Simulation summary

vacuum-separated HfO2 (101) slab containing 8 cation planes and constructed from the non-centrosymmetric orthorhombic structure (space group Pca2_1), c as the polar axis, biaxial strain of -3%, OH⁻/H⁺ adsorbed on the positive/negative polar surfaces, 1 each per 34 Å² | one-shot HSE06 on r2SCAN+rVV10 orbitals and geometries (remark: not checked against measurements; sensitive to the arrangement of H; the k-mesh can miss a band edge) | ionisation energy (polarization's positive face) 6.88 eV | ionisation energy (polarization's negative face) 6.80 eV | electron affinity (polarization's positive face) 1.42 eV | electron affinity (polarization's negative face) 1.33 eV | computed band gap (counting any surface states) 5.47 eV
freestanding (111)-oriented cubic Fm-3m ZrO2 thin film with a thickness of 3 cation layers, uncovered surfaces, symmetry kept fixed | HSE06 on r2SCAN+rVV10 geometries (remark: this method missed its lab check; keeps its phase only while its symmetry is held; the k-mesh can miss a band edge) | ionisation energy (from the bulk band edge, mean of both faces) 7.80 eV
free-standing (-111) slab of monoclinic (P21/c) Hf0.5Zr0.5O2 with 5 cation layers, cations ordered in alternating Hf and Zr planes, 4 H2O per surface, in-plane cell area 44 Å² | r2SCAN+rVV10 (remark: the same calculation in HSE06 missed its lab check; some molecules are loosely bound and turn easily; sensitive to the arrangement of H; the k-mesh can miss a band edge) | ionisation energy (from the bulk band edge, face with the higher vacuum level) 5.58 eV | ionisation energy (from the bulk band edge, face with the lower vacuum level) 5.55 eV